{"formula": "perovskite MgNi3C", "xc": "PBE", "V/N [Å^3/atom]": 11}